DFT results

Task: estimate the HISS + one-dimensional multiphonon theory with HSE06 coupling result for As substituting for O in monoclinic ZrO2 (on the O site with 3 Zr neighbours at a mean 2.09 Å, net spin 1 μB at charge +2 and 0 μB at charge +1) (remark: it has rearranged away from the named sites; one charge is never the lowest (negative U); other routes probably dominate; depends on where the coupling is taken; such values missed their lab check badly, and real capture can be far faster).
Answer: direct multiphonon-emission cross section for conduction-band electron capture at 300 K, q = +2 1.3e-24 cm²

Task: estimate the DD-r2SCAN + one-dimensional multiphonon theory with HSE06 coupling result for a defect pair of a N vacancy defect and Hf substituting for Al in wurtzite AlN in P63mc (net spin 1 μB at charge -1 and 0 μB at charge -2) (remark: other routes probably dominate; such values missed their lab check badly, and real capture can be far faster).
Answer: direct multiphonon-emission cross section for conduction-band electron capture at 300 K, q = -1 6.7e-22 cm²

Task: estimate the HISS + one-dimensional multiphonon theory with HSE06 coupling result for Co substituting for La in hexagonal La2O3 (net spin 6 μB at charge +2 and 5 μB at charge +1) (remark: the same atoms are lower as another defect; the spin is unsure; a lower electronic state was found; the host also self-traps holes; such values missed their lab check badly, and real capture can be far faster).
Answer: direct multiphonon hole capture cross-section at 300 K, charge state +1 1.1e-16 cm²

Task: estimate the HISS + one-dimensional multiphonon theory with HSE06 coupling result for a defect pair of F substituting for O and Ba substituting for Hf in m-HfO2 (on the O site with 3 Hf neighbours at a mean 2.08 Å, net spin 1 μB at charge +2 and 0 μB at charge +1) (remark: the host also self-traps holes; such values missed their lab check badly, and real capture can be far faster).
Answer: direct multiphonon hole capture cross-section at 300 K, charge state +1 9.5e-17 cm²

Q: What does HISS + one-dimensional multiphonon theory with HSE06 coupling give for a defect pair of Zr substituting for Si and S substituting for O in alpha-quartz SiO2 (net spin 1 μB at charge +1 and 0 μB at charge 0) (remark: it has rearranged away from the named sites; one vibration describes it poorly; depends on where the coupling is taken; such values missed their lab check badly, and real capture can be far faster)?
A: The direct multiphonon hole capture cross-section at 300 K, charge state 0 is 1.5e-19 cm².

Q: What does HISS + one-dimensional multiphonon theory with HSE06 coupling give for Be on Ga's site next to Zn on Ga's site in wurtzite GaN in P63mc (net spin 1 μB at charge +1 and 0 μB at charge 0) (remark: one charge is never the lowest (negative U); such values missed their lab check badly, and real capture can be far faster)?
A: The direct multiphonon hole capture cross-section at 300 K, charge state 0 is 3.4e-15 cm².

Q: What does HISS + one-dimensional multiphonon theory with HSE06 coupling give for La substituting for Hf in ZrHfO4 in Pc (net spin 1 μB at charge 0 and 0 μB at charge -1) (remark: the same atoms are lower as another defect; the host also self-traps holes; near or past the s-wave limit, so it only shows fast capture; such values missed their lab check badly, and real capture can be far faster)?
A: The direct multiphonon hole capture cross-section at 300 K, charge state -1 is 4.9e-13 cm².

Task: estimate the HSE06 + one-dimensional multiphonon theory result for a defect pair of Li in an interstitial position and a substitutional Pt impurity in Si-I (net spin 0 μB at charge +1 and 1 μB at charge 0) (remark: the spin is unsure; from an extrapolated curve; other routes probably dominate; such values missed their lab check badly, and real capture can be far faster).
Answer: direct multiphonon-emission cross section for conduction-band electron capture at 300 K, q = +1 2e-23 cm², direct multiphonon-emission cross section for conduction-band electron capture at 450 K, q = +1 1.5e-21 cm², direct multiphonon rate coefficient for electron capture at T = 300 K into the defect with initial charge q = +1 4.1e-16 cm³/s and E_σ for electron capture near 300 K, initial charge state q = +1 0.28 eV

Task: estimate the r2SCAN + one-dimensional multiphonon theory with HSE06 coupling result for vanadium (V, which isn't a vacancy) on Al's site in α-Al2O3 in R-3c (net spin 0 μB at charge +2 and 1 μB at charge +1) (remark: such values missed their lab check badly, and real capture can be far faster).
Answer: direct multiphonon hole capture cross-section at 300 K, charge state +1 3e-19 cm²

Task: estimate the DD-r2SCAN + one-dimensional multiphonon theory with HSE06 coupling result for Al on Ti's site in rutile TiO2 in P42/mnm (net spin 2 μB at charge +1 and 1 μB at charge 0) (remark: the carrier changes its orbital on the way; depends on the cell's size; the host also self-traps holes; from an extrapolated curve; such values missed their lab check badly, and real capture can be far faster).
Answer: direct multiphonon hole capture cross-section at 300 K, charge state 0 3e-16 cm²

Q: What does HSE06 + one-dimensional multiphonon theory give for a defect pair of F in an interstitial position and Si substituting for Ga in ZnGaInO4 in P2/m (with its cations ordered, net spin 2 μB at charge +2 and 1 μB at charge +1) (remark: the same atoms are lower as another defect; the pair isn't bound at some charges; other routes probably dominate; such values missed their lab check badly, and real capture can be far faster)?
A: The direct multiphonon hole capture cross-section at 300 K, charge state +1 is 2.3e-23 cm², the direct multiphonon hole capture cross-section at 450 K, charge state +1 is 6e-22 cm², the nonradiative hole capture coefficient at 300 K, direct multiphonon emission, for a centre initially in charge state +1 is 1.9e-16 cm³/s and the activation energy of the hole capture cross section near 300 K for charge state +1 is 0.24 eV.

Task: estimate the r2SCAN + one-dimensional multiphonon theory with HSE06 coupling result for a defect pair of H in an interstitial position and a Si-on-N antisite in beta-Si3N4 in P63/m (on the N site with 3 Si neighbours at a mean 1.74 Å, net spin 0 μB at charge 0 and 1 μB at charge -1) (remark: one charge is never the lowest (negative U); one vibration describes it poorly; from an extrapolated curve; other routes probably dominate; such values missed their lab check badly, and real capture can be far faster).
Answer: direct multiphonon hole capture cross-section at 300 K, charge state -1 1.2e-24 cm²